Calculated properties

According to r²SCAN, F_i in indium gallium zinc oxide (InGaZnO4) (P2/m) (Ga and Zn ordered in rows, charge -1, atom: Zn with 5 O at 1.99 to 2.30 Å and 1 F at 2.02 Å, 2.0 Å from the defect) has a ground-state partial charge on zinc from Bader analysis of 1.38 e and a Δq_Bader(Zn) relative to the pristine bulk of 0.05 e.